Calculated properties

r²SCAN predicts that a free-standing 1.09 nm thick (110) film of Ir [Fm-3m] (8 atomic layers, with 9.5 Cl atoms/nm² adsorbed in an ordered layer on the top face, 300 K, current along [001]) (remark: not checked against measurements; magnetic here, unlike the bulk, perhaps spuriously; functionals differ widely on its moments; the adsorbed atoms are so close that they probably repel and overlap; for the clean film: a lower magnetic state may have been missed) has a G_bal/G_bal,clean along the same crystal direction of 0.782.
RPBE on rescaled r2SCAN geometries gives a freestanding (111) thin film (t = 0.62 nm) of NiSi2 [Fm-3m] (6 atomic layers, both faces Si-terminated and cut 0.78 Å above the next Ni layer, with 8 H atoms/nm² adsorbed in an ordered layer on the top face, 300 K, current along [10-1]) (remark: not checked against measurements; for the clean film: a slightly lower magnetic state may exist) a G_bal/G_bal,clean along the same crystal direction of 0.823.
r²SCAN gives a freestanding (111) thin film (t = 0.71 nm) of Al3Sc [Pm-3m] (3 atomic layers, with 3.5 O atoms/nm² adsorbed in an ordered layer on the top face, 300 K, current along [10-1]) (remark: not checked against measurements; for the clean film: very sensitive to the Fermi level) a G_bal/G_bal,clean along the same crystal direction of 1.04.
r²SCAN gives a free-standing 1.1 nm thick (100) film of Mo [Im-3m] (7 atomic layers, with 10.1 F atoms/nm² adsorbed in an ordered layer on the top face, 300 K, current along [001]) (remark: not checked against measurements; its moments are unsure; a lower magnetic state may have been missed; for the clean film: magnetic here, unlike the bulk, perhaps spuriously; for the clean film: functionals differ widely on its moments) a G_bal/G_bal,clean along the same crystal direction of 1.05.
RPBE on rescaled r2SCAN geometries gives a freestanding (111) thin film (t = 1.76 nm) of Rh [Fm-3m] (8 atomic layers, with 8 F atoms/nm² adsorbed in an ordered layer on the top face, 300 K, current along [10-1]) (remark: not checked against measurements; for the clean film: the relaxation wasn't fully converged; for the clean film: functionals differ widely on its moments) a G_bal/G_bal,clean along the same crystal direction of 0.891.